Simulation summary

Ga/a-Al$_2$O$_3$ / r²SCAN (remark: a learned potential made the glass; this method failed a lab check: effective work function on HfO₂) / metal gate effective work function 3.98 eV